Simulation summary

Within DFT-PBEsol, hexagonal close-packed Ni (uniaxial strain ∥ [1-100]: -0.8%) is found to have a min. optical phonon freq. at Γ (imag. as negative) of 139.4 cm^-1.
Within DFT-PBE, MgZnO$_2$ in P3m1 (+1.6% strain along [0001], no Poisson relaxation) is found to have a min. optical phonon freq. at Γ (imag. as negative) of 127.9 cm^-1 and an average high-frequency dielectric constant of 3.788.
Within DFT (LDA), InTe in Fm-3m ((001) in-plane biaxial strain of +1%) is found to have a min. optical phonon freq. at Γ (imag. as negative) of 81.38 cm^-1.
TaW$_2$ in Fmmm ((001) in-plane biaxial strain of +1.5%) was studied in SevenNet-0 (machine-learned potential), where its min. optical phonon freq. at Γ (imag. as negative) equals 62.18 cm^-1.
Within r2SCAN+D3(BJ), GeI$_4$ in P-43m (lattice parameters set to SnI$_4$ values) is found to have a min. optical phonon freq. at Γ (imag. as negative) of 38.82 cm^-1.
Within SevenNet-0 (machine-learned potential), PtIr$_2$CoSi$_4$ in Pm is found to have a min. optical phonon freq. at Γ (imag. as negative) of 66.49 cm^-1.
Co$_6$ZrNiGe$_5$ in P-6m2 was studied in PET-OMat-S (machine-learned potential), where its min. optical phonon freq. at Γ (imag. as negative) equals -77.21 cm^-1.
Within CHGNet 0.3.0 (machine-learned potential), CuAu-ordered InGaSb$_2$ (+1.8% shear, axes [110] and [001]) is found to have a min. optical phonon freq. at Γ (imag. as negative) of 32.08 cm^-1.
Within PET-OMat-S (machine-learned potential), SnZnTe$_2$ in R-3m is found to have a min. optical phonon freq. at Γ (imag. as negative) of -28.24 cm^-1.
Within EAM (force field), Fe$_7$Co in C2/m is found to have a min. optical phonon freq. at Γ (imag. as negative) of 81.16 cm^-1.
CuAl$_3$ in P4/mmm was studied in DFT-r2SCAN, where its min. optical phonon freq. at Γ (imag. as negative) equals 113.3 cm^-1.
Within PET-OMat-S (machine-learned potential), ZrSiC2 in P3m1 is found to have a min. optical phonon freq. at Γ (imag. as negative) of 12.26 cm^-1.
CaVAsO6 in Cm was studied in PET-OMat-S (machine-learned potential), where its min. optical phonon freq. at Γ (imag. as negative) equals 94.77 cm^-1.
TaNb$_3$As$_2$Sb$_2$ in Pmm2 was studied in DFT-PBEsol, where its min. optical phonon freq. at Γ (imag. as negative) equals 56.48 cm^-1.
Within PET-MAD-S 1.6 (machine-learned potential), AlCu in P-6m2 (+2% strain along [1-100], no Poisson relaxation) is found to have a min. optical phonon freq. at Γ (imag. as negative) of 180.0 cm^-1.
SrAl$_2$NbO$_6$ in I-42m was studied in SevenNet-0 (machine-learned potential), where its min. optical phonon freq. at Γ (imag. as negative) equals -208.8 cm^-1.